Calculated properties

crystal; theory; remark; reaction energy (each species adsorbed separately) [eV]
breakdown of SiCl2CH3 already adsorbed on molybdenum (110) into CH3* and SiCl2*; optB88-vdW//rev-vdW-DF2; not checked against measurements; 0.11